First-principles data

| Compound | Symmetry | Case | Theory | Density of states within about 0.4 eV of the Fermi level [states/eV per atom] |
|---|---|---|---|---|
| La8As5P | I-4 | Zr substituting for La (9-fold site), 1 in 16 | rSCAN | 0.799 |
| indium antimonide-IV | Cmcm, no. 63 | substitutional copper on the indium site (Cu$_{In}$) (site 2 of 2), on 1 of 12 sublattice sites | PBEsol | 0.403 |